First-principles data

With PBEsol, we obtain for Hf4Ni7Ge6 (Im-3m) (+4.5% biaxial strain in the (001) plane, other dimensions held) an electronic DOS in a window of about ±0.4 eV centered on the Fermi energy of 0.754 states/eV per atom, a strain-induced change in total energy of 60.33 meV atom⁻¹ and an average in-plane normal stress (+ tensile, − compressive) of 13.87 GPa. Calculations on hexagonal Ga₂Al₂Pd₇ (P6̄m2) (on the lattice of Ni7Al2Ga2) with PBE yield an electronic DOS in a window of about ±0.4 eV centered on the Fermi energy of 0.317 states/eV per atom. With LDA, we obtain for monoclinic Cd₃SeTe₂ (C2/m) (remark: doubtful) an electronic DOS in a window of about ±0.4 eV centered on the Fermi energy of 0.309 states/eV per atom. With PBEsol, we obtain for trigonal Cu₅Co₆Ru₃ (P3m1) (-1% uniaxial strain along [0001]) an electronic DOS in a window of about ±0.4 eV centered on the Fermi energy of 0.985 states/eV per atom, an electron spin polarization in an energy window around EF of -20.64 %, a largest atomic spin magnetic moment of 1.594 μB, a strain-induced change in total energy of 1.190 meV atom⁻¹ and a uniaxial stress (tension positive) of -3.168 GPa.